Calculated properties

## Lu2HfIn5 in Cmmm
optB88-vdW results
computed band gap E$_{g}$: 0.00 eV

## RbSbTe2 in R3m, (11-20) surface, 6.7 Å film
WC results
remark: doubtful: it includes the strain energy of another functional's geometry
surface energy σ: 0.41 J m⁻²

## TiNbMoCo in Imm2, (100) surface, 6.4 Å film
MACE-MPA-0 (machine-learned potential) results
surface energy σ: 2.33 J m⁻²

## ordered AlP$_{0.4}$As$_{0.4}$Sb$_{0.2}$ in Cm, monoclinic, (0 1 0) face, 6.0 Å film
optB86b-vdW results
remark: doubtful: it includes the strain energy of another functional's geometry
surface energy σ: 0.95 J m⁻²

## Fe$_{2}$Ir$_{9}$Ni intermetallic in P4/mmm, tetragonal
r2SCAN+rVV10 results
average DOS within approximately ±0.4 eV of the Fermi level: 1.117 states/eV per atom

## PuRu intermetallic in Pm$\bar{3}$m, cubic
PBEsol+SOC results
remark: doubtful
average DOS within approximately ±0.2 eV of the Fermi level: 2.424 states/eV per atom
maximum atom-resolved spin moment: 4.208 μ_B
maximum absolute site-resolved orbital moment m$_{orb}$: 1.840 μ_B

## Ba4NiSbO8 in Cmmm, neutral Ba interstitial, 28-atom cell
r²SCAN results
net spin magnetic moment per cell: 4 μ_B
maximum atom-resolved spin moment: 1.649 μ_B

## calcium indium oxide Ca$_{3}$InO in P6$_{3}$/mmc, hexagonal, (11$\bar{2}$0) face, 13.7 Å film
r²SCAN results
average DOS within approximately ±0.2 eV of the Fermi level: 0.626 states/eV per atom

## Ag$_{4}$TeO$_{5}$ in I4/m, tetragonal, (0 0 1) face, 5.9 Å film
HISS results
computed lowest direct band-gap energy E$_{dir}$: 1.996 eV

## Ta$_{2}$RuPt intermetallic in C2/m, monoclinic, (0 0 1) face, 14.5 Å film
HISS+SOC results
remark: doubtful: it includes the strain energy of another functional's geometry
surface energy σ: 2.51 J m⁻²

## aluminum germanide Al$_{8}$Ge in I4/mmm, tetragonal, neutral vacancy on the Al sublattice (V$_{\mathrm{Al}}$) (next to 10 Al and 2 Ge), 27-atom cell
SCAN+rVV10 results
average DOS within approximately ±0.4 eV of the Fermi level: 0.405 states/eV per atom

## WMoRu5Co in Amm2, Ga substituting for Co, 1 in 4
r²SCAN results
average DOS within approximately ±0.4 eV of the Fermi level: 0.781 states/eV per atom